rev-vdW-DF2 gives CH3 adsorbed on Si-terminated C54-TiSi2(111) precovered with 17.6 Ti per nm² (1.36 nm² cell) (remark: the program warned about an electronic state) a shortest bond from adsorbate C to surface Ti of 2.17 Å and a longest C-H bond length within the adsorbate of 1.12 Å.